Calculated properties

## Ni4PdAlP [P4/mmm]
r2SCAN results
worst-axis ρ_0λ: 33.8 ×10⁻¹⁶ Ω m²